Simulation summary

## α-TiPt
r²SCAN, corrected for spin-orbit coupling results
formation enthalpy: -0.99 eV/atom

## KB6 (Pm-3m)
r²SCAN-L results
formation enthalpy: -0.10 eV/atom